DFT results

LaHg2 [P6/mmm] by DFT (r2SCAN) => ρ_calc 11.28 g/cc, energy relative to the most stable decomposition products -20 meV/atom, N(EF) 0.69 per eV per atom
La₂SnTe [I4₁/amd, #141] by hybrid DFT (HSE06) => ρ_calc 6.25 g/cc, energy relative to the most stable decomposition products 5 meV/atom
K₃Mn₂F₇ [I4/mmm, #139] by r2SCAN+U => ρ_calc 3.17 g/cc, energy relative to the most stable decomposition products 0 meV/atom
HfNiBi [F-43m, #216] by r2SCAN+rVV10 => ρ_calc 12.51 g/cc, energy relative to the most stable decomposition products 142 meV/atom, cohesive energy per atom 4.97 eV atom⁻¹, N(EF) 0.55 per eV per atom
CdAl₄As₄S [R3m, #160] by DFT (r2SCAN) => ρ_calc 3.94 g/cc, energy relative to the most stable decomposition products -11 meV/atom, cohesive energy per atom 3.66 eV atom⁻¹
TlTa₃O₉ [P2₁/m, #11] by DFT (r2SCAN) => ρ_calc 8.97 g/cc, energy relative to the most stable decomposition products 25 meV/atom, cohesive energy per atom 6.60 eV atom⁻¹
chalcopyrite CuBSe₂ by rev-vdW-DF2 => ρ_calc 5.64 g/cc, energy relative to the most stable decomposition products 41 meV/atom
Mn₈Ge [I4/mmm, #139] by DFT-PBEsol => ρ_calc 8.61 g/cc, energy relative to the most stable decomposition products 41 meV/atom, N(EF) 0.98 per eV per atom
SnGeSe₂ [Pm, #6] by r2SCAN+rVV10 => ρ_calc 5.66 g/cc, energy relative to the most stable decomposition products 64 meV/atom, cohesive energy per atom 3.53 eV atom⁻¹
Ag₂BiO₃ [Pnn2, #34] by DFT (r2SCAN) => ρ_calc 8.59 g/cc, energy relative to the most stable decomposition products -3 meV/atom, cohesive energy per atom 3.38 eV atom⁻¹
InSe₂ [P2₁/c, #14] by r2SCAN+rVV10 => ρ_calc 5.84 g/cc, energy relative to the most stable decomposition products 47 meV/atom, cohesive energy per atom 3.20 eV atom⁻¹
BaCaPb [Pnma] by DFT (r2SCAN) => ρ_calc 5.47 g/cc, energy relative to the most stable decomposition products -54 meV/atom, cohesive energy per atom 3.10 eV atom⁻¹
DyPt2Si [Pnma] by DFT (r2SCAN) => ρ_calc 13.88 g/cc, energy relative to the most stable decomposition products -4 meV/atom, N(EF) 0.37 per eV per atom
Er₉Fe₁₀Ge₁₀ [Immm, #71] by DFT (r2SCAN) => ρ_calc 9.09 g/cc, energy relative to the most stable decomposition products 47 meV/atom, N(EF) 0.49 per eV per atom
Y2AlS [Cmcm] by DFT (r2SCAN) => ρ_calc 4.26 g/cc, energy relative to the most stable decomposition products 2 meV/atom, cohesive energy per atom 5.08 eV atom⁻¹, N(EF) 0.51 per eV per atom
Sc₄C₃ [I-43d, #220] by DFT (r2SCAN) => ρ_calc 3.84 g/cc, energy relative to the most stable decomposition products -47 meV/atom, cohesive energy per atom 6.20 eV atom⁻¹
Ca₂BN [Pnma, #62] by DFT (r2SCAN) => ρ_calc 2.28 g/cc, energy relative to the most stable decomposition products 30 meV/atom, cohesive energy per atom 4.59 eV atom⁻¹, N(EF) 0.39 per eV per atom
Pt₅InP [P4/mmm, #123] by DFT (r2SCAN) => ρ_calc 16.88 g/cc, energy relative to the most stable decomposition products -26 meV/atom, cohesive energy per atom 5.38 eV atom⁻¹, N(EF) 0.18 per eV per atom
Sb8S3 [R-3m] by r2SCAN+D4 => ρ_calc 5.76 g/cc, energy relative to the most stable decomposition products 62 meV/atom, N(EF) 0.05 per eV per atom
Tl₅Pb₄ [I4/mmm, #139] by DFT (r2SCAN) => ρ_calc 11.11 g/cc, energy relative to the most stable decomposition products 3 meV/atom, cohesive energy per atom 2.43 eV atom⁻¹, N(EF) 0.44 per eV per atom
YCoO3 [Pnma] by r2SCAN+U => ρ_calc 6.35 g/cc
Mg₂OS [Pmmn, #59] by DFT (r2SCAN) => ρ_calc 2.90 g/cc, energy relative to the most stable decomposition products 68 meV/atom, cohesive energy per atom 4.56 eV atom⁻¹
Zr₃Cu₂O [P4₁32, #213] by r2SCAN+rVV10 => ρ_calc 7.53 g/cc, energy relative to the most stable decomposition products 140 meV/atom, cohesive energy per atom 5.83 eV atom⁻¹, N(EF) 0.79 per eV per atom
Co₃Si [P6₃/mmc, #194] by DFT (LDA) => ρ_calc 8.65 g/cc, energy relative to the most stable decomposition products 39 meV/atom, N(EF) 1.13 per eV per atom